First-principles data

Crystal; Space group; System; Theory; Result
Al1 Au2 Cd1 Li4; #115; -; r²SCAN; "Au–Al nearest-neighbor distance 2.63 Å; Li–Au nearest-neighbor distance 2.63 Å; nearest-neighbour spacing d(Li–Li) 2.71 Å; Li–Cd nearest-neighbor distance 2.76 Å"
Ag16 Mg1 Sr2; #160; -; r²SCAN; "Mg–Ag nearest-neighbor distance 2.73 Å; nearest-neighbour spacing d(Ag–Ag) 2.78 Å; Sr–Ag nearest-neighbor distance 3.40 Å"
NbCrGaC; P-3m1; -; r²SCAN; "volume-normalised absorption cross-section of a small spherical particle in water over 400–700 nm 11 μm²/μm³; volume-normalised absorption cross-section of a small spherical particle in water over 700–1350 nm 4.3 μm²/μm³"
S4 Sn1 Ti1; #10; Mössbauer signal from 119Sn nuclei; r2SCAN+rVV10; "isomer shift (IS) at the Sn site relative to CaSnO3 or SnO2 1.10 mm/s; nuclear quadrupole splitting of Sn -0.50 mm/s; tin electric field gradient (Vzz) 6.05 ×10²¹ V/m²; Sn-site field-gradient asymmetry parameter 0.08"
Fe3 Mn1; #223; -; r2SCAN + SOC; magnetization due to electron spin 1.14 T
In6 Ti5; #71; -; r²SCAN; E_f -0.18 eV per atom
Ba3 Cu2 O9 Ru1; #12; -; r2SCAN+U; "mean atoms-in-molecules (AIM) basin volume for Ba 20.9 Å³; mean atoms-in-molecules (AIM) basin volume for Cu 8.5 Å³; mean atoms-in-molecules (AIM) basin volume for Ru 8.8 Å³; mean atoms-in-molecules (AIM) basin volume for O 12.0 Å³"
In2 Pt1 Sc1; #63; -; r²SCAN; "elastic stiffness constant C44 52.5 GPa; elastic stiffness constant C55 70.2 GPa; elastic stiffness constant C66 32.4 GPa"
Ca2PtZn2; C2/m; -; r²SCAN; "Im ε_inter at ħω = 0.5 eV 85; Im ε_inter at ħω = 0.75 eV 49; Im ε_inter at ħω = 1 eV 31; Im ε_inter at ħω = 1.25 eV 20; Im ε_inter at ħω = 1.5 eV 16; Im ε_inter at ħω = 2 eV 12"
Ba1 Ca2 O12 Y6; #174; -; r²SCAN; "theoretical slope of the minimum direct gap vs. ln(V/V0) -5.03 eV; bulk modulus (K) 125 GPa"
Ag3 As2 K1 Rb2; #166; -; r2SCAN + SOC; "spin splitting ΔEVB 0.00 meV; linear-in-k valence-band spin-splitting parameter 0.00 eV Å; CB spin splitting 0.00 meV; k-linear conduction-band spin-splitting coefficient 0.00 eV Å"
Cr1 N1 Pt1 Ti2; #123; -; r²SCAN; "perceptual lightness L* 76; redness (a*) -1; CIE 1976 b* coordinate 1; C*ab 1"
Ca3Si9B36C; R3m; -; r²SCAN; "shear elastic modulus 156 GPa; Young's modulus 357 GPa; negative ratio of transverse to axial strain 0.15; volumetric mass density 2.61 g/cm3; bulk modulus (K) 168 GPa; universal anisotropy index (5G_V/GR + KV/KR − 6) 0.12"
C1 Co2 Zn1; #166; -; r²SCAN; "PDOS(EF) of cobalt 3d orbitals per eV per atom of Co 0.61; PDOS(EF) of zinc 3d orbitals per eV per atom of Zn 0.002; PDOS(EF) of carbon 2p orbitals per eV per atom of C 0.12"
LiCaInN2; P21/c; -; r²SCAN; "electron density-of-states effective mass 0.23 m_e; conduction band effective density of states Nc at 300 K 2.7e+18 cm⁻³; energy separation to the next conduction band 1.61 eV; effective mass of a hole (m*h) 1.0 m_e; valence-band density-of-states effective mass 1.3 m_e; 300 K effective density of valence-band states NV 3.8e+19 cm⁻³"
Al1 Ba1 Mg2 Zn4; #166; -; r²SCAN; "magnitude of the Mg quadrupole coupling constant 4.74 MHz; highest NQR transition frequency for Mg 1.42 MHz; aluminum electric field gradient (Vzz) -1.88 ×10²¹ V/m²; Al-site field-gradient asymmetry parameter 0.00; magnitude of the Al quadrupole coupling constant 6.67 MHz; highest NQR transition frequency for Al 2.00 MHz"
Al4 Ca2 Cu3 Ga1; #115; -; r²SCAN; "PDOS(EF) of calcium 3d orbitals per eV per atom of Ca 0.42; PDOS(EF) of copper 3d orbitals per eV per atom of Cu 0.098; PDOS(EF) of gallium 4s orbitals per eV per atom of Ga 0.037; PDOS(EF) of gallium 4p orbitals per eV per atom of Ga 0.27; PDOS(EF) of aluminum 3p orbitals per eV per atom of Al 0.46"
SrIF; P4/nmm; -; r2SCAN+rVV10; "hole effective mass in the ab plane 0.93 m_e; c-axis hole mass mh,c 28 m_e"
Fe3 Hf4 Mn1; #123; -; r²SCAN; cell volume per atom 15.8 Å3/atom
Cr3B7O13I boracite; -; -; HSE; max abs(m) in Cr atomic spheres 3.17 Bohr magnetons
orange mercuric iodide; #137; -; r2SCAN+rVV10; "mean atoms-in-molecules (AIM) basin volume for Hg 28.0 Å³; mean atoms-in-molecules (AIM) basin volume for I 46.4 Å³"
Ag1 Co4 Hf1; #216; -; r²SCAN; E_f -0.08 eV per atom
BaPdIn4; Cmcm; -; r²SCAN; "Im ε_inter at ħω = 3 eV 7.8; Im ε_inter at ħω = 5 eV 4.5"
Au1 Ca5 Cu2; #140; -; r²SCAN; "daylight transmission at 10 nm thickness 46 %; width of the photon-energy range with hyperbolic dispersion 0.00 eV; average interband ε₂ between 800 and 2500 nm 37"